First-principles data

r2SCAN predicts that K2PbIn2O6 in C2/m, monoclinic has a bulk elastic modulus of 76 GPa. the study of doping limits (r2SCAN, against HSE06's band edges) gives Zn2AlO2N in Cmc21 a depth of the n-type pinning level below the bottom of the conduction band of 0.30 eV, a p-type pinning energy relative to the VBM of 1.92 eV and a lower of the n-type and p-type doping limits of 0.30 eV.